Computed values

Crystal & System & Functional & Remark & Result \\
\hline
hydroxylated m-ZrO₂(-111) slab with 4.5 bridge-bonded OH per nm² of surface & N atom (bonded to N) of intact adsorbed N2O, 0.75 nm⁻² coverage & r2SCAN on r2SCAN+rVV10 geometries & - & ground-state partial charge on N from Bader analysis 0.47 e \\
alpha-gallium nitride & nitrogen–nitrogen defect pair (Nᵢ–Nᵢ), charge +1, C1 symmetry, local vibrational mode: the 7th highest of 7, in a phonon gap & r²SCAN & its lab check passed, but had no case like this & harmonic isotopic shift on replacing both ¹⁴N atoms of the defect with ¹⁵N -3.7 cm⁻¹ \\